Calculated properties

Task: estimate the r2SCAN result for AlSiS3 in R-3, rhombohedral.
Answer: ion-clamped dielectric constant (r²SCAN) 5.53

Task: estimate the r2SCAN result for arsenolite (As4O6) in Fd-3m.
Answer: ion-clamped dielectric constant (r²SCAN) 2.94

Task: estimate the r2SCAN result for Si4BAsO12 in P1, triclinic.
Answer: ion-clamped dielectric constant (r²SCAN) 2.62

Q: What does r2SCAN give for witherite (barium carbonate) in Pnma, orthorhombic?
A: The ion-clamped dielectric constant (r²SCAN) is 2.69.

Q: What does r2SCAN give for VO(BO3) in P3, trigonal?
A: The ion-clamped dielectric constant (r²SCAN) is 2.68.

Q: What does r2SCAN give for PbO2 in P-3m1?
A: The ion-clamped dielectric constant (r²SCAN) is 6.36.
Measurements on PbO2 (rutile type, P42/mnm) find an electronic permittivity of 6.76 (from n squared).

Q: What does r2SCAN give for strontium aluminum niobate in R-3m, rhombohedral?
A: The ion-clamped dielectric constant (r²SCAN) is 4.35.

Task: estimate the r2SCAN result for K3NaMo2O8 in C2/c, monoclinic.
Answer: ion-clamped dielectric constant (r²SCAN) 2.65

Task: estimate the r2SCAN result for KSnCl3 in Pnma.
Answer: ion-clamped dielectric constant (r²SCAN) 3.66

Task: estimate the r2SCAN result for NaVO2(OH)2 in P2_12_12_1, orthorhombic.
Answer: ion-clamped dielectric constant (r²SCAN) 2.78

Task: estimate the r2SCAN result for BaSnSi3O9 in P-6c2.
Answer: ion-clamped dielectric constant (r²SCAN) 2.75

Q: What does r2SCAN give for LaYAl2O6 in Pmc2_1, orthorhombic?
A: The ion-clamped dielectric constant (r²SCAN) is 4.11.

Task: estimate the r2SCAN result for potassium metathiosilicate in C2/m, monoclinic.
Answer: ion-clamped dielectric constant (r²SCAN) 3.36

Task: estimate the r2SCAN result for HfBrCl in P-3m1, trigonal.
Answer: ion-clamped dielectric constant (r²SCAN) 8.76

Q: What does r2SCAN give for NaLi4Cl5 in R-3m?
A: The ion-clamped dielectric constant (r²SCAN) is 2.73.

Task: estimate the r2SCAN result for B4O5S in P1, triclinic.
Answer: ion-clamped dielectric constant (r²SCAN) 2.69

Task: estimate the r2SCAN result for rhombohedral NaAsF6 in R-3.
Answer: ion-clamped dielectric constant (r²SCAN) 1.85

Task: estimate the r2SCAN result for ZnS3 in P-42_1m, tetragonal.
Answer: ion-clamped dielectric constant (r²SCAN) 4.11

Task: estimate the r2SCAN result for CsSrH3 in Pm-3m, cubic.
Answer: ion-clamped dielectric constant (r²SCAN) 3.06

Q: What does r2SCAN give for BiSbBr4Cl2 in C2, monoclinic?
A: The ion-clamped dielectric constant (r²SCAN) is 4.47.

Task: estimate the r2SCAN result for PbOF in P2/c.
Answer: ion-clamped dielectric constant (r²SCAN) 4.64

Task: estimate the r2SCAN result for layered antiperovskite Li7O2Br3 in I4/mmm, tetragonal.
Answer: ion-clamped dielectric constant (r²SCAN) 3.27

Task: estimate the r2SCAN result for BaBr2·2H2O in P4/nmm.
Answer: ion-clamped dielectric constant (r²SCAN) 2.99

Q: What does r2SCAN give for Sr3Be4N4Te in I4/mcm, tetragonal?
A: The ion-clamped dielectric constant (r²SCAN) is 5.36.